Computed values

SrSb2SnO6 (R3, No. 146) (+4.5% uniaxial deformation along [0001]) was studied in PET-OMAD-S+D3(BJ) (machine-learned potential) (remark: doubtful: it relaxed to a cell whose proportions differ from the given one's by over 8%), where its volume per atom equals 15.3 Å³ per atom.
ScLaO3 (C2/c, No. 15) was studied in r2SCAN meta-GGA (remark: doubtful), where its me* equals 1.34 m_0.
MgHg3SeTe3 (R3m, No. 160) (using the MgCd3SeTe3 cell parameters) was studied in r2SCAN meta-GGA, where its average nearest-neighbor distance ⟨dNN⟩ equals 2.765 Å and its mean bond length between the Hg site and its 4 nearest neighbours equals 2.806 Å.
Ba2Zn2Al (Immm, No. 71) was studied in DFT-LDA (remark: without LO-TO splitting), where its ω_max(Γ) equals 314 1/cm.